First-principles data

[detailed balance with unit sticking on r2SCAN+rVV10//rev-vdW-DF2] CH2CO* on Si-terminated IrSi(011) (setting with b < a < c) (remark: the same calculation in rev-vdW-DF2 missed its lab check on binding energies): log10 k_des(200 °C) in s⁻¹ = -6.8, log10 k_des(300 °C) in s⁻¹ = -2.4, log10 k_des(400 °C) in s⁻¹ = 0.6
[r2SCAN+rVV10] Ruddlesden-Popper Sr5Ti4O13, (001) film at 0% biaxial strain, space group Ccce (remark: not checked against measurements): relative contribution of O orbitals to the VB edge = 0.98, proportion of the conduction band edge derived from titanium states = 0.95
[RPBE//rev-vdW-DF2] SiF3 adsorbed on Si-terminated t-MoSi2(112) (remark: the same calculation in rev-vdW-DF2 missed its lab check): ΔEf (vs. HF(g), SiH4(g), H2(g)) = -3.95 eV
[rev-vdW-DF2] MoCl5 adsorbed on Si-terminated Mo5Si3(110) (remark: this method missed its lab check): adsorbate binding energy (negative = attractive) = -3.91 eV, formation energy relative to Mo(s), HCl(g) and H2(g) = -4.58 eV